MoPt3 (I4/mmm) by RPA@r2SCAN (remark: doubtful: it includes the strain energy of another functional's geometry) → formation enthalpy -0.31 eV/atom
MgZrCu4 intermetallic (F-43m) by r2SCAN+SOC → formation enthalpy -0.16 eV/atom
SrZrAg2 intermetallic (P4/mmm) by LDA (remark: doubtful: it includes the strain energy of another functional's geometry) → formation enthalpy -0.04 eV/atom
ordered PbS0.25Te0.75 (C2/m) by GGA-PBEsol → formation enthalpy -0.40 eV/atom
SrMgAl4 intermetallic (P6/mmm) by HSE → formation enthalpy -0.15 eV/atom
MgCu4S3Te2 (R3m) by GGA-PBEsol → formation enthalpy -0.21 eV/atom
PbSi4C2Ge3 (Imm2) by GGA-PBEsol → formation enthalpy 0.27 eV/atom
Ca6Mg3CdAl2 intermetallic (I4mm) by PET-MAD-S 1.6 (machine-learned potential) → formation enthalpy -0.17 eV/atom
ScPt2Zn intermetallic (P4/mmm) by HSE → formation enthalpy -1.13 eV/atom
Mg4Hg2Te5S (P1) by GGA-PBEsol → formation enthalpy -0.63 eV/atom
ScHfAuZn intermetallic (P4mm) by AM05 → formation enthalpy -0.46 eV/atom
lanthanum zirconium zinc antimonide (LaZrZn2Sb2) (P-3m1) by GGA-PBEsol → formation enthalpy -0.45 eV/atom
cadmium tin nitride (I-42d) by PET-OMat-S (machine-learned potential) → formation enthalpy 0.18 eV/atom
chromium iron boride (CrFeB2) (Amm2) by SCAN (remark: doubtful: it includes the strain energy of another functional's geometry) → formation enthalpy -0.41 eV/atom
wurtzite AlN (P63mc) by PET-OMat-S+D3(BJ) (machine-learned potential) → formation enthalpy -1.56 eV/atom [measured: formation enthalpy = -318.4 kJ/mol, or -1.65 eV/atom (wurtzite, 300 K)]
TiAgZnGa (Pmmm) by PET-OMat-S (machine-learned potential) → formation enthalpy -0.19 eV/atom